First-principles data

Ru(0001) (clean), band of the symmetric In-C stretch of CH3 bonded to In (one mode per cell) at the reacting site after the step InMe3 → InMe2* + Me*, 1.0 nm² surface cell; PBEsol (remark: not checked against measurements; the product may have lower forms); infrared intensity per cell for polarization perpendicular to the surface 3.4 km/mol